Calculations on gaseous SiH3(CF3)⁻ (doublet, anion of: (trifluoromethyl)silane) with ωB97X-D3(BJ) (remark: the ion is at best metastable) yield a θ_max(H–Si–H) of 107 °. Calculations on gaseous SiH3Br⁺ (doublet, cation of: bromosilane) with ωB97X-D3(BJ) yield a θ_max(H–Si–H) of 119 °.